Computed values

ordered Hf₀.₂₅Zr₀.₂₅Ti₀.₅N (space group #65), +4.5% biaxial strain in the (001) plane, other dimensions held; r2SCAN meta-GGA; density of states within about 0.2 eV of the Fermi level 0.484 states/eV per atom; energy relative to the unstrained cell 80.99 meV/atom; mean in-plane stress, positive in tension 24.33 GPa
RuCo2NiSi8 (space group P2/m), +0.5% biaxial strain in the (001) plane; PET-OMat-S (machine-learned potential); energy relative to the unstrained cell 0.491 meV/atom; mean in-plane stress, positive in tension 1.185 GPa
CaF2-type CoSi₂, +2.4% uniaxial strain along [111], other dimensions held; DFT (PBEsol) (remark: without LO-TO splitting); highest zone-center phonon frequency 333 cm⁻¹
InBN2 (space group P3m1); DFT (PBE); calculated band gap 0.82 eV